Crystal, Symmetry, Method, Average volume per atom [Å³/atom]
orthorhombic Pb₃Se₄, Pbam, LDA, 27.1